crystal	symmetry	system	functional	result
CuAl3	P-3m1	Cd substituting for Al (next to 9 Al and 3 Cu), 1 in 27	LDA	DOS within ~0.4 eV of E<sub>F</sub> 0.326 states/eV per atom
tetragonal Cu<sub>6</sub>HfFeSb<sub>4</sub>	#107	-	WC	DOS within ~0.4 eV of E<sub>F</sub> 0.484 states/eV per atom; spin polarization near the Fermi level -27.75 %; largest single-site spin moment (m<sub>max</sub>) 2.893 Bohr magnetons
tetragonal ThGeTe	#139	P substituting for Te (PTe), 1 out of 10	r2SCAN	DOS within ~0.4 eV of E<sub>F</sub> 0.250 states/eV per atom
rock-salt AlAs	Fm-3m	neutral Al vacancy, 54-atom cell	PBEsol	DOS within ~0.4 eV of E<sub>F</sub> 0.403 states/eV per atom